First-principles data

compound  case  functional  remark  result
Zn/Si co-substituted wurtzite AlN with cation-site fractions of 8.33% Zn and 8.33% Si  (0001)-oriented film at -1% biaxial strain, single Al40Zn4Si4N48 special quasirandom structure, monodomain  r2SCAN+rVV10  this method missed its lab check  d33,f (clamped film, out-of-plane) 2.99 pm/V
wurtzite Al0.75Sc0.25N with La on 8.33% of the cation sites  (0001) film at +1% biaxial strain, one quasi-random Al32Sc12La4N48 cell, single domain  LDA  the same calculation in r2SCAN+rVV10 missed its lab check  d33,f (clamped film, out-of-plane) 13.78 pm/V
polar orthorhombic Hf0.5Zr0.5O2 (space group 29) with cation-site Al at 6.25% and compensating O vacancies on 1.56% of the O sublattice  (001) layer strained biaxially by +2%, random alloy modelled by a single Hf15Zr15Al2O63 SQS, no domain walls, long axis as 1 and polarization direction as 3, fluorite taken as the nonpolar reference  LDA  not checked against measurements  d33,f (clamped film, out-of-plane) -5.05 pm/V
Ca/Hf co-substituted wurtzite Al0.67Sc0.33N with cation-site fractions of 8.33% Ca and 8.33% Hf  single-domain, fully relaxed Al24Sc16Hf4Ca4N48 supercell, one special quasi-random structure  PBEsol  the same calculation in r2SCAN+rVV10 missed its lab check; functionals disagree widely  substrate-clamped piezoelectric response d33,f along c 31.91 pm/V
wurtzite AlN with Si on 6.25% of the cation sites and compensating vacancies on 2.08% of the cation sites  (0001) film at +2% biaxial strain, one quasi-random Al44Si3N48 cell, single domain  r²SCAN  the same calculation in r2SCAN+rVV10 missed its lab check  d33,f (clamped film, out-of-plane) 5.84 pm/V
polar orthorhombic ZrO2 (space group 29) with cation-site Sr at 6.25% and compensating O vacancies on 3.12% of the O sublattice  (111) layer strained biaxially by 0%, random alloy modelled by a single Zr30Sr2O62 SQS, no domain walls, long axis as 1 and polarization direction as 3, fluorite taken as the nonpolar reference  LDA  not checked against measurements  d33,f (clamped film, out-of-plane) -2.80 pm/V
polar orthorhombic (Pca21) ZrO2 with uncompensated vacancies on 3.12% of the O sites  (111) film at 0% biaxial strain, Zr32O62 cell, single domain, axis 1 the long one and 3 along the polarization as counted from fluorite  PBEsol  not checked against measurements  d33,f (clamped film, out-of-plane) -2.04 pm/V
wurtzite GaN doped with 8.33% Y on the cation sites  (0001)-oriented film at -2% biaxial strain, single Ga44Y4N48 special quasirandom structure, monodomain  LDA  the same calculation in r2SCAN+rVV10 missed its lab check  d33,f (clamped film, out-of-plane) 2.17 pm/V